Simulation summary

[r2SCAN+rVV10] ordered AgIn0.5Ga0.5SeTe in C2, No. 5, biaxially strained by +3% in the (001) plane: V/N = 29.7 Å³ per atom
[GGA-PBEsol] Pt10InSn in C2/m, No. 12: V/N = 15.7 Å³ per atom
[optB86b-vdW] Ta5Zn in P-62m, No. 189: V/N = 17.7 Å³ per atom
[r²SCAN] Si3Ge2Sn in Imm2, No. 44: V/N = 23.2 Å³ per atom
[GGA-PBEsol] B20 RuGe in P2_13, No. 198, under uniaxial strain of +2% in the [111] direction: V/N = 14.2 Å³ per atom
[GFN1-xTB (tight binding)] Si2Ge3C in Imm2, No. 44, biaxially strained by -0.5% in the (001) plane: V/N = 19.4 Å³ per atom
[GGA-PBEsol] SrPdO3 in Cmcm, No. 63: V/N = 12.1 Å³ per atom
[r2SCAN+SOC] Mg2PtAg in P4/mmm, No. 123: V/N = 16.8 Å³ per atom